First-principles data

r2SCAN+rVV10 gives interstitial H near the interface of amorphous Al2O3 on monolayer WSe2 (4.8 Å into the amorphous Al2O3 from interface 1, bonded to 1 O at charge +1, bonded to 2 Al at charge -1) (remark: one site in one model; includes a wider rearrangement of the stack; its depth differs with its charge; the same calculation in HSE06 missed its lab check) a Fermi level at the +1/-1 charge-state crossover, relative to the monolayer WSe2 VBM of 1.29 eV.